Formula	Symmetry	System	Functional	Remark	Result
diamond-cubic Ge	-	O in an interstitial position, at the measured lattice, charge 0, atom: Ge with 1 O at 1.79 Å and 3 Ge at 2.42 to 2.43 Å, 1.8 Å from the defect	r2SCAN ΔSCF	such values missed their lab check; one k-point can split like atoms by about 0.3 eV; r2SCAN's shift here is over 25% off that measured for like bonds	initial-state contribution to the Ge 2p core-level shift relative to the perfect crystal -0.05 eV; screening contribution to the Ge 2p binding-energy shift with respect to the pristine crystal 0.25 eV
S at the coincidence interface of Mo(001) with TiN(001)	-	one solute atom per 0.79 nm², matched at 8:9 surface cells, rotated by 45°, TiN strained by -0.7% and -0.7%	r²SCAN	not checked against measurements; an idealized interface, with no sites tried inside the TiN	E_seg,FS (solute, bulk Mo substitutional site to Mo fracture surface, negative if bound) -5.58 eV
gas-phase dissociative ionization e⁻ + CH2tBu → tBu + CH2⁺ + 2 e⁻	-	parent molecule: neopentyl radical	r2SCAN-D4//ωB97X-D3(BJ)	not checked against measurements	thermodynamic threshold energy at 0 K 14.32 eV
Cu2O(100) with 5.6 bridging OH per nm² (a model of copper's native oxide)	-	reaction [C4H12NSi]* + Ru(tmm)(CO)3 → [C4H12NSi]Ru(tmm)(CO)2* + CO (Ru(tmm)(CO)3 = tricarbonyl(trimethylenemethane)ruthenium) at a full inhibitor layer of bis(dimethylamino)dimethylsilane (bound by SiMe2(NMe2)2 + H* → SiC4H12N* + C2H7N; 1.4 per nm²), 1.43 nm² cell, gas at 10 Pa	transition-state theory on HSE06-D3(BJ)//r2SCAN+rVV10	not checked against measurements; an unconfirmed saddle; with estimated vibrations	common logarithm of the forward reaction rate coefficient (per second, from the adsorbed state) at 250 °C -9.3
the reaction MoH2(Cp)* → MoH(Cp)* + H* on Mo/N-terminated β-Mo2N(001)	-	-	harmonic transition-state theory on RPBE//rev-vdW-DF2	-	log10(k_f/s⁻¹) at 200 °C 8.5; log10(k_f/s⁻¹) at 300 °C 9.3; log10(k_f/s⁻¹) at 400 °C 9.9; log10 k_b (s⁻¹ per site, unit coverages) at 300 °C 11.3
RhSi	Pnma	(011) surface, outer planes as cut: Rh2/Rh2/Si2/Si2 at depths of 0.0/0.3/1.0/2.1 Å, axes: 5.6 × 3.1 × 6.4 Å	RPBE//rev-vdW-DF2	not checked against measurements	surface energy (at mid-range chemical potentials) 2.31 J/m^2
gaseous InH2(NMe3)	-	name: dihydrido(trimethylamine)indium	ωB97X-D3(BJ)	-	distance from central In to ligand H 1.760 Å; In–N separation 2.385 Å; H–In–H valence angle 119 deg; θ_H-In-N 94 deg
gas-phase reaction HN(CH3)2 + Si(NH2)4 → NH3 + Si(NH2)3(N(CH3)2)	-	second reactant: a molecular model of an amino group; surface modeled: silicon nitride	PW6B95-D3(BJ)//ωB97X-D3(BJ)	not checked against measurements; part of the path wasn't followed, so the barrier may be higher	298 K activation enthalpy for the singlet channel measured from the separated-reactant asymptote 103.3 kJ mol⁻¹
InGaZnO4 (amorphous)	-	O atom (bonded to 1 Ga and 2 Zn; to 1 Ga and 3 Zn without the defect; 2.48 Å from the defect) at an O vacancy (charge +2; the missing O was bonded to 1 In, 2 Ga and 1 Zn; nearest metals In at 2.3 Å, Zn at 2.3 Å, Ga at 2.4 Å, Ga at 2.7 Å and Ga at 2.9 Å)	HSE06 on r2SCAN geometries	such values missed their lab check; a learned potential made the glass; includes a lasting rearrangement of the glass; the sign means little, as η is near 1	¹⁷O NMR quadrupolar coupling parameter C_Q -3.44 MHz
clean (10-10)-oriented AlN surface	-	C atom (in CH3; bonded to 3 H, and to Al of the surface) of reacted AlMe2Cl (split into CH3AlCl (on Al and N) and CH3 (on Al)), adsorption density 1.08 nm⁻²	r2SCAN on r2SCAN+rVV10 geometries	other products may be lower	ground-state partial charge on C from Bader analysis -0.66 e; final-state partial charge on C from Bader analysis, including the charge of the core hole -1.36 e; Bader electron gain ΔN of the adsorbate in response to core ionization (overestimates the transferred charge) 0.18
amorphous In-Zn-O with In:Zn = 1:2	-	O atom (bonded to 3 Zn; 3.53 Å from the defect) at an O vacancy (charge 0; the missing O was bonded to 3 In and 1 Zn; nearest metals In at 1.2 Å, Zn at 2.1 Å, In at 2.3 Å, In at 3.1 Å and In at 3.2 Å)	r²SCAN	not checked against measurements; a learned potential made the glass; the structure isn't a minimum in HSE06; with the core hole its sign may differ	O 1s BE shift (initial state only) vs. mean O BE of the defect-free film -0.54 eV; O 1s binding energy shift without final-state effects, relative to the same atom in the absence of the defect 0.05 eV
gaseous Ga(allyl)	-	name: (allyl)gallium	PBE0-D3(BJ)//ωB97X-D3(BJ)	not checked against measurements; more diffuse functions might bind the anion more; the ion is at best metastable	adiabatic electron affinity (rearranged anion) 0.07 eV; vertical detachment energy of the isomerized anion 0.19 eV
gas-phase reaction S(NMe2)2 → S(NMe2) + NMe2	-	-	a collision-limit estimate on PBE0-D3(BJ)	not checked against measurements	log10 of an upper bound on the high-pressure rate constant in s⁻¹ at 200 °C -1.1; log10 of an upper bound on the high-pressure rate constant in s⁻¹ at 300 °C 2.6; log10 of an upper bound on the high-pressure rate constant in s⁻¹ at 400 °C 5.2
pristine W(110)	-	C atom (bonded to H and 2 C, and to W of the surface; C-C 1.43 to 1.47 Å, C-surface W 2.20 Å; one of 3 alike) of intact adsorbed benzene, adsorption density 0.88 nm⁻²	r2SCAN on r2SCAN+rVV10 geometries	-	ground-state partial charge on C from Bader analysis -0.20 e; final-state partial charge on C from Bader analysis, including the charge of the core hole -1.29 e; Bader electron gain ΔN of the adsorbate in response to core ionization (overestimates the transferred charge) 0.85
Si27C18O45H54 model of organosilicate glass (SiCOH) with a methyl-to-silicon ratio of 2:3	-	reaction Si-O + NH3 → Si-NH2 + H-O of one molecule with one Si-O bond, state: product, site: one bond picked for low E_TS, r = 1.64 Å, attacked Si coordination: 3 O + 1 C, leaving O coordination: 2 Si at 130° to the bond	r2SCAN+rVV10	the glass is a bond-switching model	distance between the attacked Si and the leaving O 3.32 Å; distance from the molecule-derived N to the attacked Si site 1.73 Å; d(N_molecule–H_transferred) 1.66 Å; distance between the leaving O and the transferred H 1.01 Å
gas-phase reaction e + HF → H⁺ + F + 2e	-	-	ωB97M-V//ωB97X-D3(BJ)	not checked against measurements	thermodynamic threshold energy at 0 K 19.20 eV
gas-phase dissociative electron attachment e⁻ + AsH2(NMe2) → AsH(NMe2)⁻ + H	-	-	r2SCAN-D4//ωB97X-D3(BJ)	not checked against measurements	thermodynamic threshold energy at 0 K 1.91 eV
tetragonal (P42/nmc) Hf0.5Zr0.5O2:Mg with Mg at a cation-site fraction of 6.25% and compensating V_O at an O-site fraction of 3.12%	-	unstressed, disorder represented by a single Hf15Zr15Mg2O62 quasirandom cell	r2SCAN+rVV10	the tetragonal cell is distorted, and is tetragonal only on average	average AIM (Bader) charge of Mg 1.77 e; average AIM (Bader) charge of Hf 2.73 e; average AIM (Bader) charge of Zr 2.70 e; average AIM (Bader) charge of O -1.37 e
gaseous ZrBr3	-	name: zirconium tribromide	ωB97M-V without VV10//ωB97X-D3(BJ)	-	permanent electric dipole moment 0.01 D
gaseous TiF(OH)3	-	name: fluorotrihydroxotitanium	ωB97M-V//ωB97X-D3(BJ)	-	Ti 3d weight in the excess-electron MO of the relaxed anion 77 %; O 2p weight in the excess-electron MO of the relaxed anion 6 %; share of the attached electron's orbital in the relaxed anion not accounted for by the isolated atoms' occupied shells 10 %; r.m.s. radius of the attached electron's orbital in the geometry-optimised anion 1.1 Å
a-Si3N4 with an areal density of 4.3 per nm² for NH2 and 4.3 per nm² for NH	-	trimethylamine adsorbed, 10 Pa gas pressure, 1.16 nm² cell	transition-state theory on ωB97M-V//r2SCAN+rVV10	not checked against measurements; one patch of a glass that a learned potential made; the slab has a lower form	log10 θ_mol,eq (fractional, non-reactive) at 250 °C -6.7
initially bare rutile TiO2(110), after adsorbing 5.2 HBr per nm²	-	1.15 nm² cell	r2SCAN+rVV10	sensitive to the slab's thickness	q_Ti from Bader analysis before modification, averaged over surface Ti that will bond to 1 added Br 2.33 e; average Bader charge on surface Ti atoms with 1 added Br, after surface modification 2.29 e; d_bb(Ti–O), mean over intact back bonds, before modification, surface Ti bonded to 1 added Br 1.911 Å; mean Ti–O back-bond length after modification, intact back bonds of surface Ti bonded to 1 added Br 1.946 Å
monoclinic Pt5Bi8I3	No. 12	relaxed using the r2SCAN functional, b the shortest axis and a the longest	PBEsol + Boltzmann transport with a constant mean free path	the same calculation in r2SCAN missed its lab check; without dispersion, so weakly bound layers or chains may lie too far apart; so anisotropic that a polycrystal's value can lie far from the mean	low-field ordinary Hall constant at 295 K, averaged over field directions (positive if hole-like) 18.9 ×10⁻¹⁰ m³/C
Al,Gd-codoped m-Hf0.5Zr0.5O2 (P21/c), 6.25% Al and 6.25% Gd per cation site, compensating V_O on 3.12% of O sites	-	unstressed, disorder represented by a single Hf14Zr14Al2Gd2O62 quasirandom cell	HSE06	not checked against measurements; a more distorted form of the stress-free monoclinic phase is lower; 4f levels left out	computed bandgap (counting any defect levels) 5.42 eV
bixbyite In2O3	No. 206	substitutional Zn impurity at the In site, 1 × 10²⁰ cm⁻³ defects in the -1 charge state on C2 indium sites, excluding phonon scattering by free carriers	PBEsol (partly with r2SCAN force constants) + T-matrix and Boltzmann transport	the same calculation in r2SCAN missed its lab check on dopants that give free carriers	average phonon-defect scattering rate at 0.5 THz due to the mass difference only 0.0031 ns⁻¹; average phonon-defect scattering rate at 1 THz due to the mass difference only 0.049 ns⁻¹; average phonon-defect scattering rate at 1.5 THz due to the mass difference only 0.24 ns⁻¹; average phonon-defect scattering rate at 2 THz due to the mass difference only 0.80 ns⁻¹; average phonon-defect scattering rate at 3 THz due to the mass difference only 4.5 ns⁻¹; average phonon-defect scattering rate at 4 THz due to the mass difference only 18 ns⁻¹
otherwise H-passivated Si(001)-2×1 surface	-	reaction Si2H6(g) → SiH3* + SiH3* (dissociative adsorption; SiH3 goes to the Si atom and SiH3 to the Ge atom) at the two atoms of one dimer (bare Si and bare Ge), in-plane supercell area 2.36 nm²	HSE06-D3(BJ)//r2SCAN+rVV10	r2SCAN+rVV10 missed its lab check on barriers	activation energy from the adsorbed state 0.57 eV; E_TS relative to separated reactants -0.13 eV; activation energy of the reverse reaction 2.47 eV; max(E_j − E_i) over all states i and later states j of the reaction path 0.57 eV
aqueous SiF3-OSi(OH)2F + H3PO4 reaction (Si–O cleavage, SiO2 cluster model)	-	3 added explicit waters, c(etchant) = 1 mol/L, along the associative path	LC-ωPBE-D3(BJ)/SMD//B3LYP-D4	this method missed its lab check; in ωB97M-V/SMD it lies below a neighboring minimum, so is no barrier from that side	Gibbs free energy of TS3 (H transfer) relative to the separated reactants at 25 °C 21.8 kJ mol⁻¹
gas-phase oxidative addition of HCl to Ni(CO)3 to form NiHCl(CO)3	-	-	ωB97M-V//ωB97X-D3(BJ)	this method missed its lab check on transition metals' reaction enthalpies	ΔH_rxn at 298 K 14.6 kJ mol⁻¹; Gibbs free energy of reaction at 100 °C and 1 bar 65.7 kJ mol⁻¹; Gibbs free energy of reaction at 200 °C and 1 bar 79.8 kJ mol⁻¹; Gibbs free energy of reaction at 300 °C and 1 bar 93.8 kJ mol⁻¹; Gibbs free energy of reaction at 400 °C and 1 bar 107.8 kJ mol⁻¹
substitutional F on the O site in amorphous In-Ga-O (In:Ga = 1:2)	-	at an O position whose bonds measured 1.89 and 2.10 Å to Ga and 2.21 and 2.24 Å to In before the defect was created	DD-PBE0	a learned potential made the glass; not checked against measurements; one site in one model; includes a lasting rearrangement of the glass	charge-state transition level (+/−) under the CBM -0.28 eV
diamond cubic Si	Fd-3m	C on Si's site next to a vacancy of Si, charge -1, Cs symmetry, atom: the defect's C, with 3 Si as neighbours	r²SCAN	-	largest eigenvalue of the on-site force-constant matrix (all other atoms held fixed) 22.6 eV/Å²; middle eigenvalue of the on-site force-constant matrix with all other atoms held fixed 22.1 eV/Å²; self-force constant along the softest principal axis with the rest of the lattice frozen 4.59 eV/Å²
an O vacancy holding two H in amorphous In-Zn oxide (In:Zn = 5:1)	-	-	r²SCAN	a learned potential made the glass; not checked against measurements	spread (1σ) over sites in the smallest single-hop diffusion barrier of H among the cations, charge state 0 0.23 eV
phosphosilicate glass (P/Si molar ratio 0.125, simulated as Si32P4O74)	-	one NO molecule, at one supercell's bottleneck, ringed by 9 Si, 1 P and 10 O atoms and centred 2.04 Å from the nearest atom of the empty host, with a closest N–O contact of 2.55 Å	r2SCAN+rVV10	not checked against measurements; the glass is a bond-switching model; the search can miss sites where the gas takes an electron or reacts	activation energy of permeability (peak of the lowest-barrier path across the glass, gas-phase reference) 0.51 eV; percolation barrier for diffusion through the glass, measured from the deepest site 0.87 eV; ZPVE contribution to the permeation energy barrier 0.05 eV